Relaxed structures from a DFT study of Ni on In's site at the P core of the perfect 60° dislocation in InP (F-43m)

They can include metastable forms and reference structures, such as a clean host or a free molecule. Learned potentials proposed many of the starting structures, and made any amorphous part.

The defect in the dipole's cell (In287NiP288, charge +2, net moment 1 μB), relaxed in r2SCAN:
576
Lattice="19.6787 -20.5315 -0.9592 23.5939 20.5315 0.4259 0 0 16.707" pbc="T T T"
P 25.75 -0.479 -0.318
P 23.922 -3.852 -0.037
In 19.039 -2.978 -0.033
In 26.339 -2.996 -0.036
P 21.703 -7.258 0.133
In 24.112 -6.413 0.106
P 16.686 -3.876 0.071
P 31.581 -3.569 0.104
P 21.512 -17.532 0.202
In 23.961 -16.662 0.2
P 24.134 -14.096 0.224
In 26.576 -13.26 0.244
P 26.64 -10.675 0.204
In 21.772 -9.82 0.202
In 29.074 -9.8 0.234
P 29.089 -7.189 0.153
In 16.888 -6.426 0.212
In 31.52 -6.223 0.204
P 11.228 -0.918 0.244
In 16.809 -16.685 0.257
P 16.948 -14.132 0.323
In 19.341 -13.243 0.253
P 19.372 -10.685 0.254
In 11.995 -3.4 0.304
In 14.612 -9.862 0.386
P 14.531 -7.326 0.4
In 34.219 -2.892 0.407
P 12.227 -10.706 0.523
In 9.756 -6.677 0.612
P 42.168 -0.465 0.577
In 37.486 0.438 0.605
P 7.367 -7.411 0.719
P 35.014 -0.415 0.683
P 9.654 -4.18 0.811
P 38.002 2.961 0.756
In 5.503 -3.007 0.947
In 33.448 4.053 0.929
In 35.849 7.304 0.876
P 33.438 6.559 0.987
P 5.899 -0.461 1.105
In 8.303 0.365 1.097
In 1.346 0.466 1.11
P 31.092 3.167 1.062
In 30.997 10.611 1.076
P 9.167 2.818 1.228
In 28.648 7.315 1.164
P 28.598 9.838 1.187
P 11.757 6.25 1.299
P 26.297 6.402 1.302
P 14.206 9.823 1.276
P 21.488 9.81 1.343
In 16.647 10.674 1.335
In 23.888 10.685 1.3
P 23.964 13.244 1.334
P 16.735 13.257 1.331
In 26.357 14.137 1.276
In 11.753 3.619 1.362
In 26.438 3.859 1.362
P 19.111 6.387 1.4
In 14.183 7.211 1.351
In 21.519 7.248 1.377
In 19.185 14.095 1.364
P 19.433 16.659 1.427
P 26.654 16.683 1.405
In 21.897 17.544 1.429
P 24.095 2.946 1.483
P 16.849 2.955 1.488
In 19.266 3.826 1.498
P 14.865 -0.53 1.704
P 29.316 -0.426 1.734
In 17.255 0.414 1.71
In 24.515 0.417 1.736
P 22.145 -0.47 1.76
In 22.653 -2.996 2.028
In 31.426 0.845 2.024
P 20.264 -3.854 2.069
P 27.676 -3.806 2.088
In 15.457 -3.029 2.131
In 30.122 -2.898 2.131
P 25.371 -7.247 2.206
In 20.48 -6.407 2.216
In 27.795 -6.382 2.225
P 10.091 -1.213 2.199
P 17.939 -17.57 2.337
In 20.352 -16.658 2.298
P 20.521 -14.1 2.338
In 22.935 -13.233 2.312
P 22.988 -10.668 2.293
P 30.277 -10.713 2.339
In 18.184 -9.827 2.348
In 25.41 -9.82 2.285
P 18.097 -7.276 2.295
P 32.737 -7.155 2.317
In 15.802 -13.244 2.422
P 15.804 -10.705 2.457
In 13.321 -6.5 2.497
In 35.213 -6.383 2.456
P 13.152 -3.959 2.475
P 35.412 -3.806 2.503
In 11.025 -9.899 2.627
Ni 8.877 -3.142 2.596
In 37.937 -2.989 2.56
P 10.964 -7.38 2.697
P 38.585 -0.48 2.688
In 41.038 0.431 2.669
In 6.32 -6.457 2.831
In 34.059 0.676 2.813
P 6.829 -3.945 2.914
In 36.948 3.923 2.858
P 37.006 6.452 2.948
P 34.558 3.159 2.997
In 32.254 7.354 3.093
P 2.496 -0.428 3.195
In 29.913 4.03 3.164
P 29.864 6.539 3.24
P 32.208 9.868 3.159
In 4.963 0.465 3.271
P 5.472 2.996 3.253
In 7.968 3.797 3.289
P 8.104 6.376 3.298
In 27.458 10.72 3.291
In 13.008 10.756 3.348
P 27.513 13.266 3.342
In 10.56 7.208 3.366
In 25.115 7.277 3.395
P 17.87 9.821 3.429
P 25.078 9.83 3.38
In 20.293 10.674 3.432
P 20.382 13.239 3.448
In 22.801 14.115 3.431
P 13.144 2.907 3.482
P 27.64 3 3.456
P 15.458 6.392 3.456
P 22.734 6.394 3.468
In 17.888 7.249 3.48
P 23.065 16.672 3.504
In 25.491 17.582 3.478
P 20.511 2.965 3.606
In 15.587 3.819 3.551
In 22.895 3.839 3.559
In 13.589 0.386 3.707
P 18.527 -0.455 3.823
In 20.912 0.425 3.816
In 28.072 0.49 3.784
P 25.75 -0.477 3.859
P 11.184 -0.633 3.991
P 23.923 -3.851 4.139
In 19.028 -2.978 4.132
In 26.339 -2.994 4.142
P 16.673 -3.88 4.226
P 21.705 -7.258 4.31
P 29.092 -7.184 4.332
In 24.113 -6.412 4.283
P 31.582 -3.565 4.282
P 21.52 -17.531 4.379
In 16.808 -16.683 4.434
In 23.968 -16.648 4.382
P 24.137 -14.087 4.403
In 26.581 -13.255 4.421
In 19.342 -13.241 4.432
P 19.375 -10.684 4.432
P 26.644 -10.671 4.382
In 21.775 -9.819 4.381
In 29.076 -9.793 4.415
In 16.892 -6.427 4.38
In 31.522 -6.219 4.382
P 16.95 -14.129 4.499
In 11.898 -3.094 4.534
In 14.614 -9.862 4.551
P 14.536 -7.328 4.554
P 9.511 -3.888 4.601
In 34.22 -2.891 4.584
P 12.229 -10.703 4.688
In 9.723 -6.441 4.727
P 42.175 -0.462 4.75
In 37.487 0.439 4.782
P 7.388 -7.346 4.925
P 35.015 -0.414 4.861
P 38.002 2.962 4.933
In 5.595 -2.965 4.958
In 33.447 4.055 5.108
In 35.848 7.307 5.05
P 6.402 -0.47 5.185
P 31.091 3.169 5.24
P 33.437 6.562 5.166
In 1.353 0.463 5.277
In 28.658 7.34 5.342
In 31.014 10.668 5.263
In 9.058 0.392 5.353
P 9.291 2.945 5.361
P 28.618 9.867 5.37
In 26.385 14.157 5.441
In 11.833 3.719 5.541
In 26.443 3.87 5.539
P 11.79 6.322 5.476
P 26.308 6.415 5.479
In 14.214 7.251 5.531
P 21.498 9.82 5.518
P 14.22 9.854 5.453
In 16.661 10.691 5.513
In 23.898 10.697 5.474
P 16.743 13.271 5.507
P 23.987 13.258 5.503
In 19.193 14.103 5.539
P 26.724 16.705 5.489
P 19.12 6.399 5.577
In 21.527 7.258 5.554
P 19.441 16.665 5.602
In 21.906 17.547 5.6
P 16.862 2.972 5.669
P 24.101 2.954 5.66
In 19.277 3.837 5.679
P 14.899 -0.514 5.793
P 22.15 -0.465 5.937
P 29.314 -0.424 5.913
In 17.272 0.43 5.869
In 24.519 0.422 5.913
P 20.258 -3.85 6.236
In 22.649 -2.993 6.2
In 31.424 0.848 6.204
P 27.676 -3.804 6.267
In 15.423 -3.021 6.27
In 30.123 -2.896 6.31
P 25.371 -7.245 6.385
In 20.478 -6.404 6.39
In 27.795 -6.38 6.404
P 17.941 -17.57 6.512
In 20.355 -16.657 6.47
P 20.522 -14.099 6.515
In 22.937 -13.231 6.492
P 22.989 -10.666 6.472
P 30.28 -10.703 6.52
In 18.183 -9.825 6.523
In 25.411 -9.819 6.463
P 18.095 -7.274 6.468
P 32.739 -7.15 6.495
In 15.803 -13.241 6.596
P 15.802 -10.701 6.626
In 13.321 -6.496 6.633
In 35.216 -6.38 6.634
P 13.112 -3.965 6.584
P 35.415 -3.804 6.679
In 37.938 -2.988 6.734
In 11.009 -9.847 6.755
P 10.939 -7.314 6.779
In 41.04 0.43 6.841
P 38.587 -0.479 6.863
In 6.273 -6.445 7.029
In 8.767 -3.155 6.982
In 34.057 0.676 6.989
In 36.947 3.925 7.034
P 6.38 -3.905 7.143
P 37.008 6.453 7.12
P 34.559 3.158 7.173
P 2.605 -0.435 7.297
In 5.126 0.42 7.274
In 29.913 4.036 7.34
In 32.256 7.365 7.268
P 32.209 9.88 7.336
P 5.519 2.977 7.395
P 29.866 6.546 7.417
P 9.599 -0.749 7.544
In 8.008 3.795 7.456
P 8.118 6.378 7.467
In 27.443 10.716 7.471
In 13.011 10.763 7.528
P 27.478 13.256 7.532
P 13.152 2.873 7.641
P 27.64 3.004 7.634
P 15.462 6.392 7.633
P 22.733 6.393 7.645
In 10.568 7.22 7.553
In 25.112 7.274 7.572
P 17.874 9.825 7.605
P 25.067 9.825 7.558
In 20.297 10.677 7.607
P 20.391 13.243 7.62
In 22.812 14.121 7.596
In 25.556 17.586 7.587
In 15.573 3.813 7.73
In 22.895 3.839 7.737
In 17.889 7.252 7.657
P 23.108 16.675 7.652
In 13.614 0.312 7.81
P 20.512 2.966 7.786
P 25.747 -0.474 8.039
P 18.524 -0.449 7.997
In 20.908 0.424 7.992
In 28.069 0.493 7.962
P 23.918 -3.849 8.314
In 19.012 -2.976 8.293
In 26.335 -2.992 8.318
P 16.653 -3.873 8.376
P 21.537 -17.543 8.538
In 23.99 -16.679 8.529
P 21.7 -7.255 8.486
P 29.092 -7.185 8.511
In 16.881 -6.418 8.547
In 24.11 -6.41 8.461
P 31.584 -3.565 8.46
In 16.809 -16.684 8.608
P 24.145 -14.108 8.569
In 26.584 -13.261 8.59
In 19.341 -13.24 8.609
P 19.372 -10.682 8.609
P 26.644 -10.675 8.558
In 21.772 -9.816 8.557
In 29.077 -9.795 8.596
In 31.523 -6.219 8.562
P 16.95 -14.131 8.672
In 14.607 -9.856 8.716
P 14.522 -7.321 8.707
P 11.478 -0.69 8.67
P 12.213 -10.678 8.826
In 12.075 -3.147 8.771
In 34.224 -2.893 8.763
P 42.213 -0.468 8.897
In 9.808 -6.625 8.952
P 35.015 -0.414 9.036
In 37.485 0.439 8.957
P 7.401 -7.344 9.092
P 9.791 -4.133 9.053
P 38.003 2.963 9.109
In 35.842 7.327 9.209
In 5.368 -2.933 9.258
In 33.448 4.057 9.282
P 33.438 6.564 9.338
In 1.41 0.446 9.387
P 31.092 3.168 9.414
In 31.004 10.67 9.439
P 6.089 -0.453 9.468
In 28.654 7.336 9.519
P 28.611 9.861 9.546
In 8.586 0.423 9.554
P 9.229 2.92 9.566
P 11.779 6.276 9.648
P 14.215 9.841 9.63
In 26.345 14.144 9.632
In 11.803 3.643 9.695
In 26.44 3.867 9.717
P 26.304 6.412 9.657
In 14.196 7.232 9.703
In 21.523 7.253 9.731
P 21.487 9.813 9.697
In 16.655 10.684 9.688
In 23.885 10.688 9.653
P 23.955 13.245 9.686
P 16.743 13.266 9.682
In 19.193 14.101 9.71
P 26.565 16.695 9.719
In 21.926 17.545 9.746
P 16.859 2.968 9.845
P 24.096 2.952 9.839
P 19.117 6.396 9.755
P 19.454 16.662 9.767
In 19.269 3.836 9.855
P 14.937 -0.529 9.973
P 22.135 -0.464 10.122
P 29.316 -0.425 10.088
In 17.283 0.426 10.061
In 24.508 0.42 10.094
P 20.246 -3.847 10.404
P 27.673 -3.805 10.442
In 22.639 -2.993 10.373
In 31.427 0.846 10.38
In 15.5 -3.008 10.48
In 30.121 -2.897 10.486
In 20.364 -16.671 10.633
P 22.987 -10.674 10.644
In 25.409 -9.825 10.639
P 18.084 -7.267 10.64
P 25.368 -7.25 10.56
In 20.469 -6.4 10.564
In 27.792 -6.381 10.581
P 17.947 -17.576 10.682
P 20.524 -14.11 10.686
In 22.94 -13.242 10.656
P 30.281 -10.721 10.697
In 18.176 -9.82 10.696
P 32.74 -7.157 10.672
In 15.801 -13.244 10.767
P 15.797 -10.705 10.79
In 13.356 -6.528 10.831
In 35.217 -6.385 10.81
P 13.232 -4.009 10.825
P 35.425 -3.808 10.854
In 37.956 -2.992 10.906
In 11.037 -9.928 10.958
P 11.002 -7.418 11.016
P 38.599 -0.482 11.028
In 41.057 0.421 10.99
In 6.276 -6.462 11.197
In 8.778 -3.184 11.198
In 34.061 0.676 11.165
In 36.945 3.934 11.204
P 6.386 -3.923 11.318
P 34.56 3.159 11.347
P 36.999 6.465 11.285
In 32.25 7.355 11.442
P 2.467 -0.436 11.516
In 4.92 0.464 11.534
In 29.912 4.028 11.515
P 32.21 9.868 11.505
P 9.558 -0.755 11.64
P 5.483 2.99 11.593
In 7.98 3.811 11.642
P 29.862 6.537 11.592
In 27.437 10.709 11.647
P 8.105 6.387 11.652
In 10.569 7.194 11.723
In 25.107 7.269 11.749
P 25.06 9.819 11.735
In 13.008 10.753 11.704
P 27.476 13.249 11.705
P 13.134 2.848 11.809
P 27.639 2.998 11.809
P 15.449 6.377 11.807
P 22.727 6.387 11.823
In 17.875 7.239 11.833
P 17.861 9.812 11.783
In 20.282 10.666 11.785
P 20.366 13.231 11.801
In 22.782 14.107 11.781
In 25.44 17.583 11.817
In 13.558 0.28 11.935
In 15.552 3.797 11.898
In 22.887 3.834 11.916
P 23.027 16.664 11.852
P 20.502 2.963 11.964
In 28.068 0.488 12.137
P 18.506 -0.454 12.202
P 25.745 -0.478 12.214
In 20.893 0.423 12.184
P 23.912 -3.851 12.487
In 19.043 -2.975 12.489
In 26.331 -2.996 12.493
In 24.105 -6.413 12.634
P 16.695 -3.873 12.591
P 31.585 -3.568 12.634
P 21.516 -17.54 12.725
In 23.965 -16.656 12.718
P 26.642 -10.677 12.738
In 21.768 -9.821 12.729
P 21.694 -7.258 12.659
P 29.091 -7.191 12.686
In 16.896 -6.42 12.739
In 31.522 -6.223 12.736
In 16.812 -16.687 12.779
P 16.946 -14.13 12.848
P 24.134 -14.093 12.753
In 26.578 -13.263 12.777
In 19.34 -13.245 12.778
P 19.366 -10.684 12.781
In 29.076 -9.802 12.769
P 11.419 -0.684 12.828
In 14.622 -9.89 12.9
P 14.555 -7.363 12.896
In 12.063 -3.137 12.911
In 34.228 -2.893 12.934
P 12.23 -10.715 13.039
In 9.812 -6.662 13.127
P 42.148 -0.469 13.093
In 37.501 0.44 13.126
P 35.027 -0.415 13.209
P 7.401 -7.366 13.258
P 9.806 -4.171 13.256
P 38.003 2.967 13.279
In 5.349 -2.949 13.414
In 35.849 7.297 13.401
In 33.447 4.05 13.457
P 33.437 6.555 13.511
P 6.023 -0.461 13.641
In 8.524 0.392 13.633
In 1.312 0.461 13.599
P 31.091 3.162 13.589
In 31.004 10.649 13.609
P 9.195 2.886 13.742
In 28.652 7.327 13.695
P 28.608 9.852 13.72
P 11.769 6.241 13.828
P 26.302 6.406 13.832
P 14.207 9.824 13.808
In 23.875 10.68 13.829
In 26.336 14.132 13.802
In 11.768 3.597 13.855
In 26.44 3.862 13.892
P 19.102 6.379 13.931
In 14.183 7.211 13.878
In 21.51 7.241 13.908
P 21.477 9.803 13.873
In 16.647 10.673 13.867
P 23.944 13.237 13.861
P 16.734 13.256 13.863
In 19.182 14.093 13.895
P 26.549 16.684 13.896
P 16.831 2.947 14.021
P 24.096 2.948 14.014
In 19.249 3.816 14.033
P 19.435 16.655 13.961
In 21.9 17.538 13.964
P 14.82 -0.543 14.21
In 17.207 0.399 14.249
P 22.142 -0.47 14.298
P 29.316 -0.428 14.263
In 24.513 0.417 14.27
In 31.43 0.838 14.547
P 20.261 -3.851 14.599
P 27.673 -3.807 14.616
In 22.651 -2.997 14.558
P 25.367 -7.247 14.734
In 20.476 -6.405 14.747
In 15.505 -3.003 14.672
In 30.121 -2.9 14.659
In 20.353 -16.663 14.819
In 22.933 -13.235 14.842
P 22.984 -10.669 14.821
In 25.406 -9.821 14.815
P 18.092 -7.273 14.829
P 32.735 -7.163 14.848
In 27.792 -6.383 14.754
P 17.938 -17.571 14.864
P 20.519 -14.104 14.865
P 30.275 -10.73 14.871
In 18.179 -9.826 14.878
P 13.247 -4.053 14.941
In 15.803 -13.245 14.952
P 15.799 -10.705 14.992
In 13.362 -6.573 14.994
In 35.21 -6.388 14.988
P 35.411 -3.81 15.034
In 11.032 -9.93 15.15
In 37.934 -2.99 15.091
P 10.991 -7.414 15.216
P 38.585 -0.48 15.216
In 41.039 0.429 15.198
In 34.064 0.673 15.337
In 6.261 -6.503 15.359
In 8.735 -3.263 15.359
In 36.949 3.921 15.386
P 6.347 -3.968 15.476
P 34.559 3.157 15.525
P 37.006 6.451 15.477
In 32.253 7.342 15.616
P 2.421 -0.432 15.696
In 4.851 0.469 15.689
In 29.913 4.023 15.691
P 32.21 9.853 15.678
P 9.362 -0.802 15.779
P 5.46 2.982 15.772
In 7.963 3.777 15.826
P 8.099 6.36 15.834
P 29.862 6.531 15.768
In 27.43 10.693 15.819
In 10.557 7.184 15.892
In 25.103 7.262 15.924
P 25.053 9.81 15.909
In 13.003 10.746 15.879
P 27.459 13.231 15.874
P 13.084 2.821 16.017
P 27.638 2.996 15.986
P 15.434 6.355 15.986
P 22.723 6.382 15.998
In 17.866 7.226 16.011
P 17.858 9.802 15.96
In 20.281 10.661 15.964
P 20.372 13.228 15.98
In 22.79 14.107 15.963
P 23.065 16.662 16.049
In 25.499 17.569 16.031
P 20.502 2.957 16.136
In 15.538 3.773 16.082
In 22.887 3.829 16.089
In 13.593 0.306 16.287
In 28.072 0.487 16.313
P 18.505 -0.461 16.362
In 20.894 0.418 16.351
